ordered Mg0.75Zn0.25Se (space group P4/mmm) by PBE+D3 -> volume 19.9 Å³ per atom
GeSi7 (space group P-4m2) by GFN1-xTB (tight binding) -> volume 22.3 Å³ per atom
ordered AlP0.375As0.625 (space group Pm), -1.2% uniaxial strain parallel to [001] by PBEsol -> volume 21.8 Å³ per atom
Pt2CuAl (space group P4/mmm), +2.4% uniaxial strain parallel to [001] by EAM (force field) (remark: doubtful: it relaxed to a cell whose proportions differ from the given one's by over 8%) -> volume 14.1 Å³ per atom